crystal & symmetry & system & method & HSE06 interlayer binding energy without van der Waals correction [meV/Å²] \\
\hline
MgBi2Te4 & R-3m & scheme: MBD-FI, parts: layers & HSE06 without dispersion (on r2SCAN+rVV10's structures) & 1.2 \\
InSbSe3 & Cmc21 & scheme: MBD-FI, parts: layers & the tool for HSE06 with many-body dispersion & -2.3 \\